| formula | case | functional | CBM depth below vacuum [eV] | experiment |
|---|---|---|---|---|
| (11-20)-oriented hexagonal cadmium sulfide surface | 6.2 Å thick film | HSE06@PBE | 3.83 | CdS (P63mc): electron affinity = 4.5 eV |